Compound & Space group & Case & Functional & Remark & Result & experiment \\
\hline
TaTi$_{2}$Cu$_{3}$O$_{8}$ & #5 & - & r²SCAN & - & calculated minimum direct band gap 1.11 eV & - \\
Mo$_{2}$MnO$_{7}$ & #15 & - & r²SCAN & - & volumetric mass density 3.75 g/cm³; E$_{compound}$ − E$_{competing}$ phases 74 meV per atom; atomisation energy per atom 5.49 eV atom⁻¹ & - \\
gallium vanadate (GaVO$_{4}$) & #82 & (100) surface plane & r²SCAN & - & surface energy 0.66 J m-2 & - \\
Au$_{3}$YP$_{2}$ & #12 & - & r2SCAN+rVV10 & - & formation energy -0.59 eV atom⁻¹ & - \\
LiMgSc5V2N8 & P3m1 & - & r²SCAN & - & modulus of rigidity 157 GPa; Young's modulus of elasticity 373 GPa & - \\
vanadium(III) oxide (V$_{2}$O$_{3}$) & #33 & - & r2SCAN+U & - & modulus of rigidity 68 GPa; Young's modulus of elasticity 182 GPa & V2O3 (α-Al2O3 type (trigonal), R-3c): shear modulus = 81.2 GPa (single crystal, 298 K, Hill average, ultrasonic pulse) \\
CoBaN & #62 & - & r²SCAN & - & formation energy -0.55 eV atom⁻¹ & - \\
NbVO5 & Pnma & - & r²SCAN & - & volume 16.5 Å^3/atom & - \\
Ni$_{4}$MgS$_{5}$ & #38 & - & r2SCAN+rVV10 & - & volume 15.1 Å^3/atom & - \\
InCr$_{2}$As$_{3}$ & #160 & - & r2SCAN+rVV10 & - & formation energy -0.22 eV atom⁻¹ & - \\
Fe$_{4}$S$_{3}$ & #161 & - & r2SCAN+rVV10 & - & formation energy -0.39 eV atom⁻¹ & - \\
GaNi$_{3}$P$_{3}$ & #38 & - & r2SCAN+rVV10 & - & volume 14.5 Å^3/atom & - \\
MgSrPF & #12 & - & r²SCAN & - & calculated minimum direct band gap 2.47 eV & - \\
Fe$_{3}$As$_{4}$ & #12 & - & r2SCAN+rVV10 & - & site magnetic moment (max.) 1.90 μB; J$_{s}$ 0.00 T; magnitude of the spin polarisation of the Fermi-level density of states 0.00 %; energy by which FM order is favored over the best competing order -49.4 meV per magnetic atom & - \\
V$_{3}$Te$_{2}$Se & #57 & - & r2SCAN+rVV10 & - & volumetric mass density 6.39 g/cm³; E$_{compound}$ − E$_{competing}$ phases 19 meV per atom; atomisation energy per atom 4.51 eV atom⁻¹ & - \\
Mo$_{5}$O$_{14}$Cl$_{2}$ & #4 & - & r2SCAN+rVV10 & - & volumetric mass density 4.13 g/cm³; E$_{compound}$ − E$_{competing}$ phases 8 meV per atom; atomisation energy per atom 5.44 eV atom⁻¹ & - \\
AlCuTeSe & #9 & - & r²SCAN & - & magnetization M 0.00 μ_B/atom & - \\
ZrTi2Mo2N5 & R-3m & - & r²SCAN & - & modulus of rigidity 149 GPa; Young's modulus of elasticity 385 GPa & - \\
Ni$_{4}$MoP & #11 & - & r²SCAN & the magnetic order is undecided & site magnetic moment (max.) 0.68 μB; J$_{s}$ 0.23 T; magnitude of the spin polarisation of the Fermi-level density of states 54 %; energy by which FM order is favored over the best competing order 2 meV per magnetic atom & - \\
CuPbO$_{2}$ & #74 & - & SCAN & - & volumetric mass density 8.93 g/cm³ & - \\
VTi$_{2}$O$_{6}$ & #4 & - & r2SCAN+U & the magnetic order is undecided & site magnetic moment (max.) 0.78 μB; J$_{s}$ 0.13 T; energy by which FM order is favored over the best competing order 0.0 meV per magnetic atom & - \\
ReWC$_{2}$ & #44 & - & the RPA on the bulk modulus (on r2SCAN's orbitals) & - & RPA bulk modulus 411 GPa & - \\
bismuth(III) oxide (Bi$_{2}$O$_{3}$) & #31 & - & G₀W₀@r2SCAN (with r2SCAN's spin-orbit coupling added) & - & calculated E$_{g}$^dir (G0W0+SOC) 3.89 eV; calculated energy difference between the lowest direct and fundamental quasiparticle gaps (G₀W₀ including spin–orbit coupling) 0.03 eV & - \\
Zn$_{3}$MgS$_{4}$ & #5 & - & r²SCAN & - & formation energy -1.00 eV atom⁻¹ & - \\
Al$_{3}$HfSi & #63 & - & r²SCAN & - & volume 16.3 Å^3/atom & - \\
Co2NbSn & I4/mmm & - & GGA-PBEsol & - & volumetric mass density 9.70 g/cm³; E$_{compound}$ − E$_{competing}$ phases 132 meV per atom; DOS(E$_{F}$) 0.71 per eV per atom & Co2NbSn (AlCu2Mn type, Fm-3m): density = 9.43 g/cm³ (X-ray density) \\
Cu$_{4}$CaO$_{6}$ & #2 & - & r2SCAN+U+rVV10 & - & magnetization M 0.00 μ_B/atom & - \\
Zr$_{5}$Y$_{2}$O$_{10}$N$_{2}$ & #2 & - & r²SCAN & - & modulus of rigidity 87 GPa; Young's modulus of elasticity 226 GPa & - \\
RuTi$_{4}$La$_{5}$O$_{18}$ & #146 & - & r2SCANh & - & site magnetic moment (max.) 1.53 μB; J$_{s}$ 0.00 T & - \\
MgMn2Ga & I4/mmm & (112) surface & r²SCAN & - & electron work function 3.99 eV & - \\
MoBaS$_{3}$ & #11 & - & r²SCAN & - & volume 27.0 Å^3/atom & - \\
Sn$_{5}$Te$_{4}$ & #87 & - & r2SCAN+rVV10 & - & magnetization M 0.00 μ_B/atom & - \\